When tetragonal Ag9Au2Sb (space group P4/mmm, #123) is calculated with r2SCAN, the worst-axis ρ0λ is 12.8 ×10⁻¹⁶ Ω m².